DFT results

## Bi2PdMg [#38]
r²SCAN+rVV10 results
formation energy from the elements: -0.2 eV per atom

## MnTaB2 [#62]
r2SCAN meta-GGA results
formation energy from the elements: -0.6 eV per atom

## V3ScO6 [#1]
r²SCAN+U results
formation energy from the elements: -2.9 eV per atom

## RuTiO4 [#109]
r²SCANh results
formation energy from the elements: -2.3 eV per atom

## VO [#59]
r2SCAN meta-GGA results
formation energy from the elements: -2.2 eV per atom
measured: VO (face-centred cubic, Fm-3m): formation enthalpy = -431.8 kJ/mol (298 K)

## AlGa2Fe5 [#139]
r2SCAN meta-GGA results
formation energy from the elements: -0.1 eV per atom

## SrRu2O4 [P21/m]
r2SCAN meta-GGA results
formation energy from the elements: -1.6 eV per atom

## WPt2O5 [#1]
r2SCAN meta-GGA results
formation energy from the elements: -1.3 eV per atom

## TiGe3N5 [#11]
r2SCAN meta-GGA results
formation energy from the elements: -0.5 eV per atom

## V2CrO6 [#4]
r²SCAN+U results
formation energy from the elements: -2.4 eV per atom

## MoWTa3 [#12]
r2SCAN meta-GGA results
formation energy from the elements: -0.1 eV per atom

## AgPdFe2 [#139]
r2SCAN meta-GGA results
formation energy from the elements: 0.1 eV per atom

## HfP2Se6 [#163]
r²SCAN+rVV10 results
formation energy from the elements: -0.6 eV per atom

## Nb2Ni3P4 [P-3m1]
r2SCAN meta-GGA results
formation energy from the elements: -0.8 eV per atom

## Cu4MnC2S2 [#1]
r²SCAN+rVV10 results
formation energy from the elements: -0.2 eV per atom

## FeGeS2 [Pnma]
r²SCAN+rVV10 results
formation energy from the elements: -0.4 eV per atom

## InCoLaO5 [#148]
r²SCAN+U results
formation energy from the elements: -2.1 eV per atom

## CuCrF7 [C2/m]
r²SCAN+U+rVV10 results
formation energy from the elements: -2.2 eV per atom

## AlCo5Si2 [#166]
r2SCAN meta-GGA results
formation energy from the elements: -0.4 eV per atom

## LaCr3 [R-3m]
r2SCAN meta-GGA results
formation energy from the elements: 0.1 eV per atom

## Ru4Cr [#166]
r2SCAN meta-GGA results
formation energy from the elements: 0.1 eV per atom

## CuBaO2 [#63]
HSE06 hybrid DFT results
formation energy from the elements: -1.7 eV per atom

## WOI2 [#131]
r²SCAN+rVV10 results
formation energy from the elements: -0.8 eV per atom

## CrMn2SbS6 [#164]
r²SCAN+rVV10 results
formation energy from the elements: -0.7 eV per atom

## AsF [#4]
r²SCAN+rVV10 results
formation energy from the elements: -1.5 eV per atom

## Tl3In2O10H5 [#31]
r²SCAN+rVV10 results
formation energy from the elements: -1.2 eV per atom

## Ru2CoS6 [#14]
r²SCAN+rVV10 results
formation energy from the elements: -0.6 eV per atom

## Y3O4 [#15]
r2SCAN meta-GGA results
formation energy from the elements: -3.6 eV per atom

## SnPd3O5 [#47]
r²SCAN+rVV10 results
formation energy from the elements: -0.8 eV per atom

## B2AsP [I-42d]
r2SCAN meta-GGA results
formation energy from the elements: -0.3 eV per atom

## SrCdAlF7 [Cmce]
r2SCAN meta-GGA results
formation energy from the elements: -3.6 eV per atom

## W5SrSi3 [#65]
r2SCAN meta-GGA results
formation energy from the elements: 0.0 eV per atom